Fe1 Ga5 Rh6 (Cmmm) / DFT-r2SCAN / C11: 338 GPa / C12: 139 GPa / C13: 171 GPa / C22: 329 GPa / C23: 171 GPa / C33: 301 GPa
Ca2 Co1 Ir2 (Immm) / DFT-r2SCAN / B$_0$: 104 GPa
Ac2 Li1 Pu1 S5 (Cmc2$_1$) / DFT-r2SCAN / magnetic moment per atom: 0.00 Bohr magnetons per atom
Bi1 Ge1 O5 Sc1 (C2/c) / DFT-r2SCAN / closest Ge–O contact distance: 1.74 angstrom / closest Sc–O contact distance: 2.00 angstrom / closest Bi–O contact distance: 2.09 angstrom
B1 terbium monotelluride / r2SCAN+rVV10 / density of states at the Fermi level: 0.53 per eV per atom
Cu1 Mg1 O4 V1 (Cmcm) / DFT-r2SCAN / hydrostatic pressure coefficient of the energy gap: 12.5 meV/GPa / calculated band-gap deformation potential dE_g/d ln V: -1.62 eV / calculated direct-gap volume deformation potential a$_V$: -2.04 eV / K: 130 GPa
Cr2 Li2 O7 Pa1 (Cm) / r2SCAN+U / conduction-band effective mass at 3° from [101]: 2.7 m0 / m$_e$* along b: 3.2 m0 / conduction-band effective mass at 22° from [10−1]: 10 m0
B3 Ti1 W1 (Cmcm) / DFT-r2SCAN / R(450 nm): 51 % / R(550 nm): 54 % / R(633 nm): 55 % / R(650 nm): 55 %
SiC (P3m1) / r2SCAN + spin-orbit coupling / spin-splitting energy ΔE (VB): 0.00 meV / conduction-electron spin splitting: 0.00 meV
Ga2 Th1 (I4$_1$/amd) / DFT-r2SCAN / optical absorption per unit volume of a small spherical particle in water between 400 and 700 nm: 13 μm²/μm³ / optical absorption per unit volume of a small spherical particle in water between 700 and 1350 nm: 4.8 μm²/μm³
ThCr2Si2-type NpCo$_2$Si$_2$ / DFT-r2SCAN / absolute value of the spin moment μ$_S$ at the Np site (SOC included): 3.27 μB
In2 S5 Sn2 (C2/m) / r2SCAN+rVV10 shifted to the HSE06 gap / long-wavelength index of refraction: 2.87 / ion-clamped dielectric constant: 8.22 / real refractive index (589 nm): 3.38 / optical birefringence (λ → ∞): 0.382 / refractive-index anisotropy at 589 nm: 0.942 / direct absorption onset at α = 1 μm⁻¹: 1.02 eV